| crystal | symmetry | theory | result | experiment |
|---|---|---|---|---|
| LiRb4I5 | R-3m | r2SCAN+rVV10 shifted to the HSE06 gap | refractive index for 589 nm light polarised normal to the c axis 1.79; n (E ∥ c, λ = 589 nm) 1.80 | - |
| Mo2P4O15 | P21 | r2SCAN+U shifted to the HSE06 gap | index of refraction at 589 nm along a principal axis tilted 4° from a 1.73; index of refraction at 589 nm almost perpendicular to the ab-plane 1.81; refractive index at 589 nm for light polarized along b 1.84 | - |
| LaP5 | P2_1/m | r2SCAN shifted to the HSE06 gap | index of refraction at 589 nm along a principal axis tilted 28° from a 3.76; n at 589 nm along the indicatrix axis 42° from the crystallographic c axis 3.83; refractive index at 589 nm for light polarized along b 3.83 | - |
| BaSr2(PO4)2 | R-3m | r2SCAN shifted to the HSE06 gap | refractive index for 589 nm light polarised normal to the c axis 1.73; n (E ∥ c, λ = 589 nm) 1.74 | - |
| C10H9ClN2O | P-1 | r2SCAN+rVV10 shifted to the HSE06 gap | refractive index at 589 nm in a direction 20° from the b axis 1.54; index of refraction at 589 nm along a principal axis tilted 24° from a 1.97; n at 589 nm along the indicatrix axis 31° from the crystallographic c axis 2.10 | - |
| ThBaRb2O4 | P2/m | r2SCAN shifted to the HSE06 gap | n at 589 nm along the indicatrix axis 33° from the crystallographic c axis 1.81; refractive index at 589 nm for light polarized along b 1.87; index of refraction at 589 nm along a principal axis tilted 13° from a 1.90 | - |
| GeTe2 | I-42d | r2SCAN shifted to the HSE06 gap with spin–orbit coupling | refractive index for 589 nm light polarised normal to the c axis 3.86; n (E ∥ c, λ = 589 nm) 3.52 | - |
| GaNiAgF6 | P-31c | r2SCAN+U shifted to the HSE06 gap | refractive index for 589 nm light polarised normal to the c axis 1.52; n (E ∥ c, λ = 589 nm) 1.51 | - |
| Ti2K2S5 | C2/c | r2SCAN shifted to the HSE06 gap | index of refraction at 589 nm almost perpendicular to the ab-plane 2.76; refractive index at 589 nm for light polarized along b 2.79; index of refraction at 589 nm along a principal axis tilted 3° from a 3.11 | - |
| CuMgFeF6 | P42nm | r2SCAN+U shifted to the HSE06 gap | refractive index for 589 nm light polarised normal to the c axis 0.92; n (E ∥ c, λ = 589 nm) 0.68 | - |
| AgTiF6 | C2/m | r2SCAN+rVV10 shifted to the HSE06 gap | index of refraction at 589 nm along a principal axis tilted 48° from a 1.64; n at 589 nm along the indicatrix axis 20° from the crystallographic c axis 1.82; refractive index at 589 nm for light polarized along b 1.83 | - |
| FeNa4O3 | Cc | r2SCAN+U shifted to the HSE06 gap | refractive index at 589 nm for light polarized along b 1.80; index of refraction at 589 nm along a principal axis tilted 38° from a 1.82; n at 589 nm along the indicatrix axis 14° from the crystallographic c axis 1.88 | - |
| Zr2Gd2O5Se2 | I4/mmm | r2SCAN shifted to the HSE06 gap | refractive index for 589 nm light polarised normal to the c axis 2.42; n (E ∥ c, λ = 589 nm) 2.40 | - |
| Na6Fe2C4O16S | Fddd | r2SCAN+U shifted to the HSE06 gap | refractive index for 589 nm light polarised parallel to the a-axis 1.62; refractive index at 589 nm for light polarized along b 1.61; n (E ∥ c, λ = 589 nm) 1.62 | Na6Fe2C4O16S (Fd-3): refractive index 1.55 (at 589 nm, only one index listed) |
| CuPb2O2BrCl | Cm | r2SCAN+rVV10 shifted to the HSE06 gap | index of refraction at 589 nm along a principal axis tilted 9° from a 2.47; refractive index at 589 nm for light polarized along b 2.61; index of refraction at 589 nm almost perpendicular to the ab-plane 2.66 | - |
| C15H15F3O | P2_1 | r2SCAN+rVV10 shifted to the HSE06 gap | index of refraction at 589 nm along a principal axis tilted 18° from a 1.57; refractive index at 589 nm for light polarized along b 1.72; n at 589 nm along the indicatrix axis 41° from the crystallographic c axis 1.78 | - |
| C18H26MgN8O10S2 | P-1 | r2SCAN+rVV10 shifted to the HSE06 gap | n at 589 nm along the indicatrix axis 46° from the crystallographic c axis 1.53; refractive index at 589 nm in a direction 43° from the b axis 1.83; n at 589 nm along the indicatrix axis 50° from the crystallographic c axis 1.88 | - |
| ZnMg2Se2S | Cmc2_1 | r2SCAN shifted to the HSE06 gap | refractive index for 589 nm light polarised parallel to the a-axis 2.24; refractive index at 589 nm for light polarized along b 2.23; n (E ∥ c, λ = 589 nm) 2.25 | - |
| FeTi3Sb2P6O24 | R3 | r2SCAN+U shifted to the HSE06 gap | refractive index for 589 nm light polarised normal to the c axis 1.76; n (E ∥ c, λ = 589 nm) 1.60 | - |
| Ni3Sr4O9 | P321 | r2SCAN+U shifted to the HSE06 gap | refractive index for 589 nm light polarised normal to the c axis 2.31; n (E ∥ c, λ = 589 nm) 2.51 | - |
| C16H12BrNO | P-1 | r2SCAN+rVV10 shifted to the HSE06 gap | index of refraction at 589 nm along a principal axis tilted 30° from a 1.74; refractive index at 589 nm in a direction 23° from the b axis 2.00; n at 589 nm along the indicatrix axis 28° from the crystallographic c axis 2.06 | - |
| V2Pd3S8 | Pbam | r2SCAN shifted to the HSE06 gap | refractive index for 589 nm light polarised parallel to the a-axis 3.80; refractive index at 589 nm for light polarized along b 3.91; n (E ∥ c, λ = 589 nm) 4.35 | - |
| AlPbKCl6 | P312 | r2SCAN shifted to the HSE06 gap with spin–orbit coupling | refractive index for 589 nm light polarised normal to the c axis 1.86; n (E ∥ c, λ = 589 nm) 1.77 | - |
| α-LiGaO2 | R-3m | r2SCAN shifted to the HSE06 gap | refractive index for 589 nm light polarised normal to the c axis 1.86; n (E ∥ c, λ = 589 nm) 1.80 | LiGaO2 (Pna21): refractive index 1.7626 (single crystal, at 580 nm, middle principal value), refractive index 1.7433 (at 1064 nm, greatest principal value) |